dissociation step *CCH<sub>2</sub>CHCCCHCHC → *CH<sub>2</sub>CHCCCHCHC + *C on the (100) facet of Ir / rev-vdW-DF2 (remark: not checked against measurements) / surface reaction energy ΔE, each adsorbate in its own cell: -0.33 eV